## 4H-silicon carbide (space group P6<sub>3</sub>mc), Be<sub>Si</sub>-Mg<sub>Si</sub> associate, 4H, q = -2, Si site (4 × C at 1.88–1.89 Å)
r²SCAN results
remark: such values missed their lab check; the ground state's spin is unsure
initial-state C 1s BE shift vs. pristine bulk (one atom, 1.4 Å from defect center): -0.52 eV
initial-state C 1s core-level binding-energy shift relative to the perfect crystal (single atom 2.4 Å from the defect center, lower value of the 2 inequivalent sites at that distance): -1.55 eV
initial-state C 1s core-level binding energy shift relative to the pristine crystal for an atom 2.4 Å from the defect center (higher value of 2 inequivalent site types at that distance): -1.43 eV
initial-state C 1s core-level binding-energy shift relative to the perfect crystal (single atom 2.5 Å from the defect center, lower value of the 2 inequivalent sites at that distance): -1.88 eV
initial-state C 1s core-level binding energy shift relative to the pristine crystal for an atom 2.5 Å from the defect center (higher value of 2 inequivalent site types at that distance): -1.80 eV
initial-state contribution to the Si 2p XPS binding-energy shift from the pristine crystal, averaged over 2 atoms 2.6 Å from the defect centre: -1.14 eV